Calculated properties

compound, space group, functional, plasma frequency [eV], rms Fermi velocity [×10⁵ m/s], resistivity times mean free path [×10⁻¹⁶ Ω m²], lowest plasma frequency [eV], highest plasma frequency [eV], resistivity times mean free path along best axis [×10⁻¹⁶ Ω m²]
ScPd9Zn2, P4/mmm, r2SCAN, 4.40, 3.37, 10.4, 3.79, 4.67, 9.54
monoclinic VCoSi, P21/m, r2SCAN, 1.18, 1.24, 47.5, 0.68, 1.69, 25.1
hexagonal ScRh6SiAs3, P-6m2, r2SCAN, 2.94, 3.11, 18.7, 2.75, 3.03, 17.8
tetragonal Ba3Ge2Te6, I4/mmm, r2SCAN+rVV10, 3.24, 7.93, 41.3, 0.54, 3.94, 27.8